Compound, Space group, System, Method, Result, lab value
tavorite-type vanadium fluorophosphate, -, -, r²SCAN, density 3.38 g/cm³; energy above competing phases 1 meV/atom; cohesive energy 5.50 eV/atom, -
NaSbS2, C2/m, -, r2SCAN+rVV10, density 3.79 g/cm³; energy above competing phases 22 meV/atom; cohesive energy 3.31 eV/atom, "NaSbS2 (β, NaCl type, high-temperature modification, Fm-3m): density 3.54 g/cm³ (directly measured, not X-ray density)"
tetragonal Ag1 Ge1 In1 Se4, "I-4, no. 82", -, r²SCAN, density 5.42 g/cm³; energy above competing phases -9 meV/atom; cohesive energy 3.20 eV/atom, -
tetragonal Ag2 Ge1 Mn1 Se4, "I-4, no. 82", -, r²SCAN, density 5.36 g/cm³; energy above competing phases -1 meV/atom; cohesive energy 3.29 eV/atom, -
Gd2W2O9, P21/c, -, r2SCAN+U, density 8.50 g/cm³; energy above competing phases -3 meV/atom, -
orthorhombic Al1 S6 Y3, "Pnnm, no. 58", -, r²SCAN, density 4.00 g/cm³; energy above competing phases 21 meV/atom; cohesive energy 5.48 eV/atom, -
tetragonal B4 Ca1 Fe4, "P4_2/n, no. 86", -, r2SCAN+rVV10, density 5.40 g/cm³; energy above competing phases 42 meV/atom; cohesive energy 5.49 eV/atom; states at Fermi level 0.15 per eV per atom, -
tetragonal As1 Ge1 Sc2, "P4/mmm, no. 123", -, r²SCAN, density 4.75 g/cm³; cohesive energy 4.79 eV/atom; states at Fermi level 0.499 per eV per atom, -
tetragonal In2 P4 Sn1 Zn1, "I-4, no. 82", -, r²SCAN, density 4.62 g/cm³; cohesive energy 3.21 eV/atom, -
Ba4FeIrO8, Cmmm, -, r²SCAN, density 7.05 g/cm³; energy above competing phases -24 meV/atom; cohesive energy 5.36 eV/atom, -
La3RuIn, Ama2, no spin, r²SCAN, density 6.59 g/cm³; cohesive energy 4.52 eV/atom; states at Fermi level 0.726 per eV per atom, -
Ca4S3, I-43d, -, r2SCAN+rVV10, density 2.80 g/cm³; energy above competing phases 353 meV/atom; cohesive energy 4.36 eV/atom; states at Fermi level 0.44 per eV per atom, -
orthorhombic C1 N1 Zr4, "Imma, no. 74", -, r²SCAN, density 6.43 g/cm³; energy above competing phases 42 meV/atom; cohesive energy 6.89 eV/atom; states at Fermi level 0.41 per eV per atom, -
Rb2O2, Immm, -, r2SCAN+rVV10, density 3.90 g/cm³; energy above competing phases -95 meV/atom; cohesive energy 3.00 eV/atom, density 3.65 g/cm³ (273 K)
tetragonal Cu2 Tl2 Zr3, "I4/mmm, no. 139", -, r²SCAN, density 9.39 g/cm³; energy above competing phases 192 meV/atom; cohesive energy 4.16 eV/atom; states at Fermi level 0.50 per eV per atom, -
Nd6IrO12, R-3, -, r²SCAN, density 7.19 g/cm³; energy above competing phases -6 meV/atom, -
monoclinic C2 Ti1 V1, "C2/m, no. 12", -, r²SCAN, density 5.38 g/cm³; energy above competing phases 35 meV/atom; cohesive energy 6.90 eV/atom; states at Fermi level 0.38 per eV per atom, -
orthorhombic As3 In5 Se3, "Pmm2, no. 25", -, r2SCAN+rVV10, density 5.39 g/cm³; energy above competing phases 15 meV/atom; cohesive energy 3.26 eV/atom, -
cubic Tl2PtCl6 (thallium chloroplatinate), "Fm-3m, no. 225", -, r2SCAN+rVV10, density 5.95 g/cm³; energy above competing phases -127 meV/atom; cohesive energy 3.09 eV/atom, density 5.76 g/cm³ (290 K)
monoclinic K3 O4 Sb1, "P2/c, no. 13", -, r2SCAN+rVV10, density 3.96 g/cm³; energy above competing phases 25 meV/atom; cohesive energy 3.88 eV/atom, -
monoclinic Ir2 Rh1 Te6, "C2/m, no. 12", -, optB86b-vdW, density 9.56 g/cm³; energy above competing phases -1 meV/atom; states at Fermi level 0.21 per eV per atom, -
orthorhombic O3 Sc1 V1, "Ibca, no. 73", -, r2SCAN+U, density 4.29 g/cm³; energy above competing phases 11 meV/atom, -
B2 WMo, "Pm-3m, no. 221", -, r²SCAN, density 14.74 g/cm³; energy above competing phases -5 meV/atom; cohesive energy 6.81 eV/atom; states at Fermi level 0.45 per eV per atom, -
Ca2ZrO4, Pbam, -, r²SCAN, density 4.22 g/cm³; energy above competing phases -7 meV/atom; cohesive energy 6.53 eV/atom, -